Relaxed structures from a DFT study of Si on As's site in Ga3AlAs4 (P-43m)

They can include metastable forms and reference structures, such as a clean host or a free molecule. Learned potentials proposed many of the starting structures, and made any amorphous part.

A periodic cell (Al6As23Ga18Si, charge -1), relaxed in r2SCAN:
48
Lattice="-5.6712 -5.6712 5.6712 -5.6712 5.6712 5.6712 -5.6712 0 -11.3425" pbc="T T T"
Ga -8.49 0.002 -8.51
As -9.903 -1.407 -7.089
As -7.077 1.437 -7.1
Al -11.317 -5.656 -5.657
Al -11.338 -0.006 -5.673
Al -5.675 0.002 -5.688
Ga -8.496 2.833 -5.675
Ga -8.555 -2.878 -5.623
Si -9.931 -4.266 -4.267
As -7.086 -1.41 -4.273
As -9.922 1.419 -4.257
As -12.75 -1.411 -4.241
Ga -11.281 -2.878 -2.889
Ga -5.689 -2.829 -2.835
Ga -14.168 0.001 -2.825
Ga -8.507 -0.012 -2.839
Ga -2.837 0.005 -2.848
Ga -11.339 2.834 -2.833
As -9.942 -1.408 -1.415
As -4.253 -1.417 -1.42
As -12.761 1.436 -1.41
As -7.086 1.417 -1.421
As -9.912 4.256 -1.418
Ga -8.503 -2.827 -0.018
Al -11.355 0.003 0.001
Al -5.667 0.004 -0.005
Ga -8.518 2.828 -0.002
As -9.922 -4.254 1.4
As -12.764 -1.411 1.431
As -7.084 -1.412 1.414
As -9.935 1.416 1.425
As -4.24 1.415 1.402
As -7.087 4.245 1.413
Ga -11.339 -2.836 2.822
Ga -5.666 -2.824 2.847
Ga -14.228 0.047 2.789
Ga -8.508 0 2.835
Ga -5.657 2.827 2.826
As -7.086 -4.266 4.246
As -4.259 4.247 4.249
As -9.926 -1.417 4.257
As -12.76 1.403 4.253
As -7.084 1.418 4.252
Ga -8.485 -2.827 5.667
Al -11.345 0.005 5.674
Ga -8.511 2.829 5.678
As -9.93 1.412 7.098
As -7.084 4.248 7.073

A periodic cell (Al6As23Ga18Si, charge +1), relaxed in r2SCAN with forces of up to 0.23 eV/Å left:
48
Lattice="-5.6712 -5.6712 5.6712 -5.6712 5.6712 5.6712 -5.6712 0 -11.3425" pbc="T T T"
Ga -8.494 0.017 -8.498
As -7.082 1.453 -7.1
Ga -8.536 -2.846 -5.651
Al -5.671 0.027 -5.682
Ga -8.511 2.815 -5.68
Al -11.344 5.621 -5.651
As -7.093 -1.378 -4.281
As -9.934 1.428 -4.259
Si -9.912 -4.19 -4.243
Ga -11.339 -2.846 -2.886
Ga -5.693 -2.807 -2.851
Ga -8.515 -0.002 -2.843
Ga -2.832 -0.005 -2.834
Ga -11.355 2.816 -2.837
Ga -5.669 2.824 -2.843
As -7.146 -4.241 -1.478
As -9.953 -1.382 -1.423
As -4.268 -1.401 -1.42
As -12.791 1.45 -1.429
As -7.091 1.428 -1.419
As -9.951 4.247 -1.41
Ga -8.521 -2.815 -0.029
Al -11.38 0.023 -0.018
Al -5.665 0.016 0.008
Ga -8.523 2.824 -0.001
As -9.903 -4.235 1.41
As -12.753 -1.427 1.399
As -7.098 -1.395 1.404
As -1.439 -1.421 1.427
As -9.961 1.433 1.412
As -4.236 1.435 1.41
As -7.094 4.262 1.409
Ga -5.669 -2.808 2.834
Ga -14.236 -0.079 2.775
Ga -8.536 0.008 2.809
Ga -5.675 2.83 2.822
As -9.937 -1.4 4.244
As -4.251 -1.383 4.246
As -7.104 1.434 4.236
As -7.059 -4.223 4.282
Al -11.375 0.004 5.643
Ga -8.508 -2.806 5.67
Al -5.682 0.012 5.657
Ga -8.522 2.827 5.665
As -7.101 -1.375 7.089
As -9.97 1.431 7.071
Ga -8.523 0.018 8.498
As -9.919 -1.409 9.92

A periodic cell (Al6As23Ga18Si, charge +1, atomic moments summing to 1.1 μB), relaxed in r2SCAN with forces of up to 0.14 eV/Å left:
48
Lattice="-5.6712 -5.6712 5.6712 -5.6712 5.6712 5.6712 -5.6712 0 -11.3425" pbc="T T T"
As -7.084 -1.402 -9.914
Ga -8.506 -0.001 -8.495
As -9.92 -1.436 -7.075
As -7.117 1.423 -7.057
Ga -8.484 -2.904 -5.692
Al -11.34 -0.019 -5.662
Al -5.678 0.001 -5.673
Ga -8.526 2.84 -5.653
As -7.097 -1.438 -4.267
As -9.924 1.407 -4.255
Si -9.918 -4.231 -4.239
As -12.757 -1.429 -4.246
Ga -11.317 2.841 -2.855
Ga -11.362 -2.906 -2.846
Ga -5.655 -2.824 -2.836
Ga -8.512 -0.027 -2.844
Ga -2.842 -0.004 -2.848
Ga -5.668 2.832 -2.835
As -7.077 -4.232 -1.414
As -15.59 -1.4 -1.412
As -9.938 -1.436 -1.43
As -4.25 -1.404 -1.413
As -12.728 1.415 -1.45
As -7.096 1.413 -1.434
As -9.926 4.275 -1.425
Ga -8.508 -2.829 -0.003
Al -11.339 -0.004 -0.011
Al -5.669 0.013 0.001
Al -0.029 0.006 -0.031
Ga -8.495 2.832 -0.004
As -9.928 -4.249 1.409
As -12.755 -1.409 1.411
As -7.089 -1.404 1.411
As -9.931 1.422 1.407
As -4.243 1.42 1.42
As -7.079 4.264 1.413
Ga -5.672 -2.825 2.826
Ga -14.146 0.01 2.838
Ga -8.509 0.009 2.826
Ga -5.675 2.83 2.83
As -7.1 -4.231 4.24
As -9.926 -1.408 4.247
As -7.076 1.413 4.26
Ga -8.514 -2.824 5.667
Al -11.329 0.004 5.672
Ga -8.498 2.837 5.662
As -9.919 1.433 7.09
Ga -8.502 -0.002 8.495

A periodic cell (Al6As23Ga18Si, charge +3), relaxed in r2SCAN with forces of up to 0.15 eV/Å left:
48
Lattice="-5.6712 -5.6712 5.6712 -5.6712 5.6712 5.6712 -5.6712 0 -11.3425" pbc="T T T"
As -7.062 -1.306 -9.851
As -7.234 1.443 -6.95
Ga -8.254 -2.561 -5.939
Al -11.361 0.007 -5.632
Al -5.718 0.091 -5.627
Ga -8.605 2.867 -5.602
As -12.704 -1.484 -4.231
As -7.076 -1.401 -4.21
As -9.965 1.429 -4.221
Si -10.403 -4.95 -3.673
Ga -2.806 0 -2.85
Ga -8.549 0.009 -2.831
Ga -11.372 2.827 -2.843
Ga -11.421 -2.959 -2.716
As -7.085 1.43 -1.467
As -10.024 4.429 -1.538
As -7.044 -4.204 -1.396
As -9.921 -1.465 -1.44
As -4.243 -1.373 -1.442
As -12.756 1.385 -1.419
Ga -8.503 -2.81 0.018
Al -11.285 0.005 -0.029
Al -5.677 0.013 -0.012
Ga -8.399 2.868 -0.011
As -9.874 -4.251 1.417
As -12.665 -1.476 1.351
As -7.071 -1.401 1.406
As -4.254 1.428 1.374
As -9.904 1.467 1.367
As -7.036 4.3 1.405
Ga -11.274 -2.855 2.841
Ga -5.673 -2.852 2.799
Ga -8.489 0.03 2.807
Ga -11.288 2.838 2.821
Ga -5.663 2.804 2.798
Ga -13.839 -0.128 2.893
Ga -2.888 0.077 2.879
As -9.891 -1.397 4.24
As -4.323 -1.402 4.238
As -7.07 -4.231 4.257
As -7.064 1.433 4.256
Al -5.669 5.567 5.491
Ga -8.504 2.862 5.6
Ga -8.493 -2.816 5.671
Al -11.256 0.026 5.674
As -9.86 1.454 7.099
Ga -8.466 -0.03 8.46
As -9.887 -1.454 9.851

A periodic cell (Al6As23Ga18Si, atomic moments summing to 0.5 μB), relaxed in r2SCAN with forces of up to 0.20 eV/Å left:
48
Lattice="-5.6712 -5.6712 5.6712 -5.6712 5.6712 5.6712 -5.6712 0 -11.3425" pbc="T T T"
Ga -8.488 0.009 -8.5
As -9.91 -1.398 -7.094
As -7.076 1.438 -7.094
Al -5.666 0.008 -5.68
Ga -8.496 2.82 -5.669
Al -11.326 5.649 -5.654
Ga -8.544 -2.864 -5.65
As -7.087 -1.405 -4.276
As -9.922 1.416 -4.255
Si -9.903 -4.223 -4.241
As -12.759 -1.397 -4.248
As -12.758 4.248 -4.248
Ga -11.32 -2.868 -2.887
Ga -5.686 -2.824 -2.839
Ga -14.172 0.009 -2.834
Ga -8.505 -0.013 -2.839
Ga -2.825 -0.004 -2.835
Ga -11.336 2.821 -2.831
Ga -5.661 2.821 -2.842
As -15.582 -1.418 -1.415
As -9.942 -1.406 -1.42
As -4.253 -1.415 -1.418
As -12.768 1.438 -1.419
As -7.082 1.413 -1.416
As -9.924 4.244 -1.407
Ga -8.506 -2.827 -0.021
Al -11.36 0.007 -0.006
Al -5.66 0.005 0.004
Ga -8.512 2.82 0.004
As -9.906 -4.251 1.408
As -12.747 -1.428 1.418
As -7.085 -1.41 1.41
As -9.942 1.419 1.421
As -4.233 1.422 1.41
As -7.083 4.25 1.416
Ga -5.661 -2.819 2.838
Ga -14.227 -0.031 2.782
Ga -8.516 -0.001 2.825
Ga -5.662 2.827 2.83
As -12.785 1.407 4.225
As -7.089 1.422 4.248
As -7.064 -4.245 4.269
As -9.927 -1.414 4.253
Ga -8.494 -2.819 5.671
Al -11.353 0.001 5.66
Al -5.67 0 5.665
Ga -8.509 2.827 5.674
As -9.943 1.416 7.086

A periodic cell (Al12As47Ga36Si, atomic moments summing to 0.6 μB), relaxed in r2SCAN:
96
Lattice="5.6712 11.3425 5.6712 5.6712 5.6712 -11.3425 -5.6712 11.3425 -5.6712" pbc="T T T"
As 1.423 15.591 -12.773
Ga 2.825 14.178 -11.353
Al -0.003 17.004 -11.361
Ga 2.832 19.848 -11.37
Ga 2.844 8.502 -11.348
As 4.249 9.921 -9.922
As 1.409 12.754 -9.934
As -1.425 15.589 -9.932
As 4.248 15.592 -9.936
As 1.408 18.428 -9.945
As 4.245 21.26 -9.936
Ga 5.717 8.474 -8.566
Ga 2.844 5.671 -8.512
Ga -2.839 11.342 -8.498
Ga 2.827 11.34 -8.517
Ga -0.01 14.171 -8.511
Ga 5.663 14.175 -8.512
Ga 2.83 17.015 -8.522
Ga 5.67 19.846 -8.516
Ga 2.832 22.682 -8.517
Ga 5.669 25.521 -8.513
As 4.265 7.091 -7.105
As 1.412 9.919 -7.095
As 7.073 9.921 -7.104
As 4.246 12.75 -7.094
As -1.43 12.764 -7.081
As 1.411 15.592 -7.101
As 7.084 15.592 -7.1
As 4.252 18.424 -7.097
As 1.412 21.263 -7.097
As 7.084 21.262 -7.094
As 4.251 24.093 -7.095
Ga 2.834 8.498 -5.685
Al -0.019 11.332 -5.676
Al 5.666 11.332 -5.68
Al -5.655 11.351 -5.654
Ga 2.826 14.172 -5.676
Ga 8.498 14.17 -5.673
Al -0.007 17.005 -5.676
Al 5.668 17.006 -5.678
Ga 2.832 19.843 -5.677
Al 5.667 22.677 -5.675
Ga -2.891 14.144 -5.624
As 1.411 7.083 -4.265
As 4.241 9.92 -4.263
Si -4.27 12.738 -4.271
As 7.073 12.749 -4.265
As 1.399 12.755 -4.265
As -1.429 15.592 -4.27
As 4.246 15.592 -4.26
As 9.911 15.583 -4.268
As 1.408 18.421 -4.27
As 7.085 18.424 -4.266
As 4.246 21.263 -4.258
As -1.427 9.92 -4.248
Ga -2.893 11.389 -2.894
Ga -0.004 2.831 -2.827
Ga 2.827 5.669 -2.845
Ga -0.009 8.505 -2.848
Ga 5.666 8.503 -2.847
Ga 2.822 11.344 -2.842
Ga -0.025 14.176 -2.839
Ga 5.665 14.171 -2.84
Ga 2.826 17.011 -2.838
Ga -0.002 19.842 -2.843
Ga 5.667 19.841 -2.841
As 1.424 4.248 -1.423
As -1.419 7.08 -1.42
As 4.251 7.079 -1.426
As 1.408 9.92 -1.427
As -1.431 12.738 -1.432
As 4.247 12.753 -1.42
As 1.408 15.589 -1.427
As 7.085 15.591 -1.428
As -1.424 18.423 -1.425
As 4.25 18.423 -1.42
As 1.403 21.255 -1.432
Al -0.006 5.658 -0.008
Ga 2.832 8.505 -0.009
Al -0.014 11.345 -0.015
Al 5.665 11.335 -0.004
Ga 2.826 14.174 -0.001
Ga 8.5 14.169 -0.004
Al -0.007 17.007 -0.007
Al 5.668 17.005 -0.005
Ga 2.831 19.853 -0.003
As 1.407 7.085 1.405
As 4.244 9.921 1.412
As 1.404 12.746 1.403
As 7.078 12.75 1.414
As 4.25 15.59 1.411
As 1.409 18.421 1.407
Ga 2.83 5.667 2.829
Ga 2.831 11.351 2.832
Ga 2.831 17.011 2.831
As 4.252 12.741 4.251

A periodic cell (Al12As47Ga36Si, charge -1), relaxed in r2SCAN:
96
Lattice="5.6712 11.3425 5.6712 5.6712 5.6712 -11.3425 -5.6712 11.3425 -5.6712" pbc="T T T"
Ga 0.003 14.192 -14.173
As 1.431 15.602 -12.76
Al -0.006 17.008 -11.358
Ga 2.838 19.852 -11.363
Ga 2.854 8.507 -11.341
Ga 2.827 14.174 -11.349
As 4.263 9.921 -9.912
As 1.415 12.755 -9.93
As -1.415 15.597 -9.929
As 4.252 15.594 -9.932
As 1.416 18.429 -9.94
As 4.255 21.267 -9.931
Ga 5.727 8.45 -8.558
Ga 2.851 5.67 -8.502
Ga -2.829 11.341 -8.494
Ga 2.835 11.334 -8.52
Ga -0.006 14.166 -8.512
Ga 5.671 14.172 -8.513
Ga 2.832 17.012 -8.515
Ga 5.673 19.851 -8.508
Ga 2.838 22.682 -8.507
As 4.26 7.102 -7.091
As 1.415 9.926 -7.089
As 7.069 9.925 -7.089
As -1.419 12.772 -7.083
As 4.252 12.754 -7.093
As 1.414 15.593 -7.095
As 7.086 15.59 -7.088
As 4.255 18.426 -7.091
As 1.411 21.265 -7.091
As 7.091 21.265 -7.086
As 4.255 24.102 -7.09
Ga -2.83 8.52 -5.669
Ga 2.831 8.496 -5.678
Al -0.013 11.337 -5.678
Al 5.669 11.337 -5.673
Al -5.653 11.358 -5.654
Ga 2.829 14.169 -5.675
Ga 8.505 14.169 -5.664
Al -0.001 17.009 -5.675
Al 5.676 17.012 -5.672
Ga 2.836 19.848 -5.675
Al 5.671 22.682 -5.675
Ga -2.885 14.121 -5.617
As 1.414 7.083 -4.256
As 4.25 9.921 -4.258
Si -4.263 12.744 -4.264
As 1.404 12.758 -4.255
As 7.079 12.752 -4.252
As -1.416 15.598 -4.274
As 4.252 15.595 -4.261
As 9.921 15.59 -4.265
As 1.42 18.423 -4.264
As 7.095 18.426 -4.257
As 4.255 21.266 -4.258
As -1.416 9.931 -4.242
Ga -2.885 11.391 -2.887
Ga 0.002 2.836 -2.818
Ga 2.825 5.662 -2.837
Ga -0.005 8.503 -2.846
Ga 5.668 8.498 -2.843
Ga 2.829 11.34 -2.84
Ga -0.021 14.181 -2.835
Ga 5.669 14.177 -2.836
Ga -2.836 16.994 -2.836
Ga 2.837 17.011 -2.834
Ga 0.009 19.841 -2.838
Ga 5.675 19.845 -2.84
As 1.432 4.249 -1.409
As -1.417 7.084 -1.418
As 4.25 7.083 -1.42
As 1.412 9.922 -1.42
As -1.417 12.742 -1.418
As 4.252 12.755 -1.417
As 1.412 15.595 -1.418
As 7.086 15.596 -1.417
As -1.42 18.426 -1.422
As 4.254 18.43 -1.417
As 1.408 21.261 -1.422
Al -0.005 5.654 -0.006
Ga 2.831 8.501 0
Al -0.003 11.344 -0.005
Al 5.672 11.341 0.004
Ga 2.836 14.18 0.001
Ga 8.504 14.174 0.003
Al 0.001 17.017 -0.001
Al 5.669 17.011 -0.001
As 1.414 7.075 1.414
As 4.255 9.919 1.414
As 1.412 12.758 1.412
As 7.086 12.756 1.423
As 4.258 15.594 1.418
As 1.416 18.435 1.415
Ga 2.831 11.341 2.83
Ga 2.834 17.013 2.832
As 4.247 12.742 4.246

A periodic cell (Al6As23Ga18Si, net moment 1 μB), relaxed in HSE06 with forces of up to 0.17 eV/Å left:
48
Lattice="-5.6712 -5.6712 5.6712 -5.6712 5.6712 5.6712 -5.6712 0 -11.3425" pbc="T T T"
As -7.089 -1.424 -9.907
Ga -8.496 0.011 -8.497
As -7.08 1.428 -7.088
Ga -8.536 -2.857 -5.666
Al -5.666 0.003 -5.675
Ga -8.494 2.819 -5.666
Al -11.339 5.638 -5.658
As -7.09 -1.411 -4.27
As -9.922 1.416 -4.256
Si -9.886 -4.202 -4.227
Ga -11.341 -2.863 -2.884
Ga -5.68 -2.825 -2.843
Ga -14.172 0.011 -2.839
Ga -8.504 -0.008 -2.84
Ga -2.823 -0.005 -2.83
Ga -11.333 2.82 -2.828
Ga -5.662 2.824 -2.839
As -7.116 -4.259 -1.451
As -15.575 -1.414 -1.411
As -9.935 -1.416 -1.43
As -4.256 -1.414 -1.416
As -12.761 1.427 -1.423
As -7.083 1.414 -1.416
As -9.925 4.24 -1.405
Ga -8.508 -2.829 -0.018
Al -11.354 -0.002 -0.011
Al -5.664 0.008 0.005
Ga -8.508 2.824 0.004
As -9.908 -4.255 1.414
As -12.743 -1.434 1.414
As -7.089 -1.412 1.409
As -9.938 1.413 1.414
As -4.241 1.424 1.414
As -7.082 4.255 1.414
Ga -5.66 -2.817 2.833
Ga -14.223 -0.044 2.783
Ga -8.513 0.002 2.826
Ga -5.667 2.836 2.835
As -9.925 -1.414 4.249
As -4.245 -1.4 4.246
As -7.087 1.421 4.249
As -7.062 -4.236 4.273
Ga -8.502 -2.817 5.674
Al -11.353 0.003 5.654
Al -5.668 0.003 5.665
Ga -8.505 2.833 5.669
As -7.092 -1.395 7.087
As -9.941 1.418 7.08

A periodic cell (Al6As23Ga18Si, charge -1), relaxed in HSE06:
48
Lattice="-5.6712 -5.6712 5.6712 -5.6712 5.6712 5.6712 -5.6712 0 -11.3425" pbc="T T T"
Ga -8.49 0.002 -8.51
As -9.903 -1.407 -7.089
As -7.077 1.437 -7.1
Al -11.317 -5.656 -5.657
Al -11.338 -0.006 -5.673
Al -5.675 0.002 -5.688
Ga -8.496 2.833 -5.675
Ga -8.555 -2.878 -5.623
Si -9.931 -4.266 -4.267
As -7.086 -1.41 -4.273
As -9.922 1.419 -4.257
As -12.75 -1.411 -4.241
Ga -11.281 -2.878 -2.889
Ga -5.689 -2.829 -2.835
Ga -14.168 0.001 -2.825
Ga -8.507 -0.012 -2.839
Ga -2.837 0.005 -2.848
Ga -11.339 2.834 -2.833
As -9.942 -1.408 -1.415
As -4.253 -1.417 -1.42
As -12.761 1.436 -1.41
As -7.086 1.417 -1.421
As -9.912 4.256 -1.418
Ga -8.503 -2.827 -0.018
Al -11.355 0.003 0.001
Al -5.667 0.004 -0.005
Ga -8.518 2.828 -0.002
As -9.922 -4.254 1.4
As -12.764 -1.411 1.431
As -7.084 -1.412 1.414
As -9.935 1.416 1.425
As -4.24 1.415 1.402
As -7.087 4.245 1.413
Ga -11.339 -2.836 2.822
Ga -5.666 -2.824 2.847
Ga -14.228 0.047 2.789
Ga -8.508 0 2.835
Ga -5.657 2.827 2.826
As -7.086 -4.266 4.246
As -4.259 4.247 4.249
As -9.926 -1.417 4.257
As -12.76 1.403 4.253
As -7.084 1.418 4.252
Ga -8.485 -2.827 5.667
Al -11.345 0.005 5.674
Ga -8.511 2.829 5.678
As -9.93 1.412 7.098
As -7.084 4.248 7.073

A periodic cell (Al6As23Ga18Si, charge +1), relaxed in HSE06 with forces of up to 0.16 eV/Å left:
48
Lattice="-5.6712 -5.6712 5.6712 -5.6712 5.6712 5.6712 -5.6712 0 -11.3425" pbc="T T T"
As -7.118 -1.434 -9.89
Ga -8.504 0.032 -8.497
As -7.082 1.444 -7.097
Ga -8.522 -2.816 -5.676
Al -5.658 0.034 -5.682
Ga -8.507 2.808 -5.675
As -7.082 -1.372 -4.285
As -9.935 1.419 -4.261
Si -9.882 -4.12 -4.218
Ga -11.375 -2.827 -2.881
Ga -5.69 -2.799 -2.857
Ga -8.514 0.003 -2.847
Ga -2.827 -0.004 -2.823
Ga -11.351 2.807 -2.833
Ga -5.669 2.821 -2.838
As -7.161 -4.238 -1.494
As -15.571 -1.418 -1.421
As -9.953 -1.384 -1.426
As -4.268 -1.405 -1.417
As -12.79 1.442 -1.428
As -7.094 1.421 -1.42
As -9.955 4.234 -1.409
Ga -8.527 -2.807 -0.029
Al -11.377 0.026 -0.016
Al -5.675 0.014 0.006
Ga -8.516 2.826 0.002
As -9.896 -4.235 1.414
As -12.744 -1.443 1.389
As -7.102 -1.405 1.406
As -9.959 1.43 1.413
As -4.246 1.433 1.405
As -7.094 4.267 1.41
Ga -5.665 -2.801 2.831
Ga -14.238 -0.12 2.764
Ga -8.53 0.015 2.812
Ga -5.684 2.835 2.821
As -9.935 -1.405 4.234
As -4.253 -1.381 4.239
As -7.102 1.433 4.24
As -7.038 -4.216 4.307
Al -11.374 -0.001 5.632
Ga -8.517 -2.799 5.677
Al -5.682 0.014 5.657
Ga -8.525 2.83 5.661
Al -5.689 5.561 5.686
As -7.113 -1.369 7.085
As -9.978 1.428 7.066
Ga -8.524 0.031 8.495

A periodic cell (Al6As23Ga18Si, charge +3), relaxed in HSE06 with forces of up to 0.14 eV/Å left:
48
Lattice="-5.6712 -5.6712 5.6712 -5.6712 5.6712 5.6712 -5.6712 0 -11.3425" pbc="T T T"
As -7.012 -1.227 -9.804
As -7.27 1.458 -6.908
Ga -8.248 -2.552 -5.932
Al -11.354 0.004 -5.622
Al -5.73 0.117 -5.611
Ga -8.622 2.891 -5.565
As -12.693 -1.493 -4.23
As -7.071 -1.391 -4.205
As -9.979 1.434 -4.207
Si -10.553 -5.113 -3.597
Ga -8.564 0.006 -2.83
Ga -2.805 0.012 -2.849
Ga -11.377 2.821 -2.825
Ga -11.464 -2.99 -2.698
As -9.938 -1.487 -1.461
As -7.074 1.418 -1.477
As -10.054 4.467 -1.546
As -7.046 -4.195 -1.41
As -4.24 -1.371 -1.446
As -12.765 1.376 -1.407
Ga -8.499 -2.8 0.004
Al -11.27 0 -0.038
Al -5.675 0.008 -0.018
Ga -8.338 2.834 0.028
As -12.644 -1.482 1.347
As -9.865 -4.245 1.409
As -7.065 -1.401 1.401
As -4.249 1.43 1.352
As -9.894 1.467 1.354
As -7.02 4.327 1.404
Ga -11.259 -2.855 2.84
Ga -5.663 -2.846 2.79
Ga -8.478 0.031 2.807
Ga -11.283 2.838 2.81
Ga -5.651 2.809 2.775
Ga -13.827 -0.169 2.911
Ga -2.916 0.116 2.901
As -7.069 -4.216 4.248
As -9.889 -1.387 4.234
As -4.32 -1.401 4.243
As -7.037 1.427 4.244
Al -5.681 5.543 5.426
Ga -8.497 2.85 5.565
Ga -8.491 -2.797 5.666
Al -11.255 0.047 5.652
As -9.844 1.463 7.089
Ga -8.459 -0.025 8.444
As -9.869 -1.467 9.83

A periodic cell (Al6As23Ga18Si, net moment 1 μB), relaxed in DD-RSH-CAM with forces of up to 0.13 eV/Å left:
48
Lattice="-5.6712 -5.6712 5.6712 -5.6712 5.6712 5.6712 -5.6712 0 -11.3425" pbc="T T T"
Ga -8.494 0.011 -8.498
As -7.077 1.428 -7.085
Ga -8.535 -2.856 -5.663
Al -5.665 0.005 -5.675
Ga -8.495 2.82 -5.667
Al -11.337 5.638 -5.655
As -7.085 -1.406 -4.273
As -9.925 1.413 -4.258
Si -9.894 -4.208 -4.234
As -12.759 4.248 -4.24
Ga -11.339 -2.861 -2.884
Ga -5.681 -2.824 -2.842
Ga -14.173 0.011 -2.839
Ga -8.504 -0.009 -2.84
Ga -2.822 -0.005 -2.83
Ga -11.334 2.82 -2.829
Ga -5.661 2.823 -2.839
As -15.579 -1.413 -1.41
As -9.939 -1.411 -1.425
As -4.258 -1.412 -1.413
As -12.76 1.426 -1.42
As -7.081 1.411 -1.413
As -9.928 4.242 -1.402
Ga -8.508 -2.829 -0.019
Al -11.355 0.001 -0.01
Al -5.664 0.007 0.005
Ga -8.508 2.823 0.005
As -9.909 -4.257 1.411
As -12.739 -1.432 1.411
As -7.086 -1.409 1.406
As -9.942 1.412 1.413
As -4.242 1.421 1.41
As -7.079 4.257 1.413
Ga -5.661 -2.817 2.834
Ga -14.223 -0.044 2.783
Ga -8.513 0.001 2.826
Ga -5.666 2.834 2.833
As -4.247 -1.397 4.248
As -12.785 1.408 4.223
As -7.058 -4.241 4.277
As -9.928 -1.411 4.252
As -7.085 1.418 4.251
Ga -8.5 -2.817 5.673
Al -11.354 0.002 5.654
Al -5.668 0.003 5.665
Ga -8.507 2.831 5.669
As -7.089 -1.392 7.085
As -9.945 1.415 7.078

A periodic cell (Al6As23Ga18Si, charge -1), relaxed in DD-RSH-CAM:
48
Lattice="-5.6712 -5.6712 5.6712 -5.6712 5.6712 5.6712 -5.6712 0 -11.3425" pbc="T T T"
Ga -8.49 0.001 -8.511
As -9.908 -1.403 -7.084
As -7.073 1.432 -7.097
Al -11.318 -5.655 -5.656
Al -11.339 -0.004 -5.673
Al -5.675 0.003 -5.687
Ga -8.497 2.832 -5.675
Ga -8.555 -2.879 -5.624
Si -9.935 -4.27 -4.27
As -7.081 -1.406 -4.278
As -9.926 1.415 -4.26
As -12.745 -1.407 -4.245
Ga -11.281 -2.877 -2.889
Ga -5.689 -2.829 -2.835
Ga -14.168 0 -2.826
Ga -8.507 -0.013 -2.839
Ga -2.837 0.003 -2.848
Ga -11.339 2.834 -2.833
As -9.947 -1.403 -1.41
As -4.257 -1.413 -1.415
As -12.756 1.432 -1.407
As -7.082 1.413 -1.418
As -9.916 4.261 -1.413
Ga -8.503 -2.827 -0.019
Al -11.355 0.004 0.002
Al -5.667 0.005 -0.005
Ga -8.518 2.827 -0.002
As -9.926 -4.258 1.396
As -12.759 -1.407 1.426
As -7.079 -1.408 1.409
As -9.939 1.412 1.421
As -4.243 1.411 1.399
As -7.083 4.249 1.408
Ga -11.339 -2.836 2.822
Ga -5.666 -2.824 2.847
Ga -14.228 0.046 2.789
Ga -8.508 -0.001 2.835
Ga -5.657 2.827 2.825
As -7.081 -4.27 4.249
As -9.931 -1.412 4.262
As -12.756 1.399 4.256
As -7.08 1.414 4.255
As -4.263 4.251 4.254
Ga -8.485 -2.828 5.667
Al -11.345 0.006 5.675
Ga -8.511 2.828 5.677
As -9.934 1.408 7.094
As -7.079 4.252 7.068

A periodic cell (Al6As23Ga18Si, charge +1), relaxed in DD-RSH-CAM with forces of up to 0.17 eV/Å left:
48
Lattice="-5.6712 -5.6712 5.6712 -5.6712 5.6712 5.6712 -5.6712 0 -11.3425" pbc="T T T"
Ga -8.499 0.02 -8.495
As -7.081 1.444 -7.092
Ga -8.528 -2.835 -5.664
Al -5.672 0.025 -5.679
Ga -8.51 2.814 -5.679
Al -11.343 5.598 -5.647
As -7.09 -1.375 -4.279
As -9.937 1.423 -4.264
Si -9.908 -4.162 -4.24
Ga -11.356 -2.838 -2.881
Ga -5.688 -2.805 -2.854
Ga -8.515 0.004 -2.843
Ga -2.828 -0.003 -2.828
Ga -11.353 2.814 -2.838
Ga -5.669 2.825 -2.841
As -7.15 -4.236 -1.48
As -15.586 -1.41 -1.422
As -9.95 -1.382 -1.423
As -4.269 -1.399 -1.416
As -12.784 1.442 -1.429
As -7.088 1.424 -1.415
As -9.958 4.249 -1.408
Ga -8.524 -2.812 -0.023
Al -11.374 0.022 -0.021
Al -5.667 0.016 0.007
Ga -8.521 2.827 -0.002
As -9.907 -4.24 1.411
As -12.745 -1.427 1.39
As -7.093 -1.395 1.403
As -1.441 -1.423 1.434
As -9.961 1.428 1.407
As -4.244 1.431 1.408
As -7.092 4.267 1.407
Ga -5.668 -2.809 2.832
Ga -14.233 -0.09 2.771
Ga -8.534 0.009 2.81
Ga -5.679 2.831 2.822
As -9.939 -1.398 4.244
As -4.26 -1.381 4.247
As -7.102 1.429 4.238
As -7.045 -4.227 4.298
Al -11.378 0.003 5.637
Ga -8.513 -2.807 5.671
Al -5.684 0.015 5.657
Ga -8.522 2.827 5.663
As -7.104 -1.371 7.08
As -9.975 1.426 7.063
Ga -8.522 0.021 8.495

A periodic cell (Al6As23Ga18Si, charge +3), relaxed in DD-RSH-CAM with forces of up to 0.14 eV/Å left:
48
Lattice="-5.6712 -5.6712 5.6712 -5.6712 5.6712 5.6712 -5.6712 0 -11.3425" pbc="T T T"
As -7.051 -1.287 -9.847
As -7.236 1.44 -6.941
Ga -8.266 -2.575 -5.919
Al -11.363 0.006 -5.627
Al -5.72 0.096 -5.619
Ga -8.608 2.873 -5.594
As -12.697 -1.487 -4.235
As -7.071 -1.4 -4.206
As -9.973 1.424 -4.223
Si -10.42 -4.97 -3.671
Ga -8.553 0.011 -2.835
Ga -2.81 0.001 -2.842
Ga -11.377 2.821 -2.84
Ga -11.425 -2.956 -2.711
As -7.081 1.421 -1.469
As -10.04 4.434 -1.532
As -7.045 -4.201 -1.394
As -9.923 -1.462 -1.444
As -4.246 -1.369 -1.424
As -12.759 1.373 -1.408
Ga -8.502 -2.802 0.016
Al -11.273 0.008 -0.031
Al -5.682 0.015 -0.009
Ga -8.387 2.872 -0.018
As -12.645 -1.478 1.338
As -9.872 -4.253 1.413
As -7.066 -1.398 1.407
As -4.253 1.427 1.364
As -9.9 1.475 1.356
As -7.038 4.315 1.4
Ga -11.27 -2.856 2.844
Ga -5.673 -2.854 2.799
Ga -8.486 0.035 2.803
Ga -11.283 2.84 2.825
Ga -5.667 2.805 2.786
Ga -13.833 -0.146 2.898
Ga -2.898 0.081 2.884
As -9.894 -1.385 4.235
As -7.068 -4.23 4.267
As -4.33 -1.406 4.252
As -7.053 1.426 4.257
Al -5.668 5.555 5.473
Ga -8.493 2.86 5.597
Ga -8.498 -2.806 5.667
Al -11.259 0.028 5.667
As -9.865 1.454 7.088
Ga -8.464 -0.028 8.449
As -9.88 -1.461 9.838
